Simulation summary

Within r2SCAN, the bismuth indium ruthenium oxide BiIn<sub>2</sub>RuO<sub>8</sub> (Cmmm, #65) is found to have a magnitude of the spin contribution to the ruthenium magnetic moment in the presence of SOC of 0.54 Bohr magnetons. Within r2SCAN, the cobalt silicide Co<sub>5</sub>Si (Pmmn, #59) is found to have a second-order elastic constant C<sub>11</sub> of 263 GPa, a second-order elastic constant C<sub>12</sub> of 174 GPa, a second-order elastic constant C<sub>13</sub> of 157 GPa, a second-order elastic constant C<sub>22</sub> of 343 GPa, a second-order elastic constant C<sub>23</sub> of 51.0 GPa and a second-order elastic constant C<sub>33</sub> of 366 GPa. intermetallic CrCoIr<sub>6</sub> (P4/mmm, #123) was studied in r2SCAN, where its magnetization M equals 0.20 μB/atom. TaLiO<sub>2</sub>F<sub>2</sub> (P2<sub>1</sub>/c, #14) was studied in HSE06, where its calculated band gap equals 5.80 eV.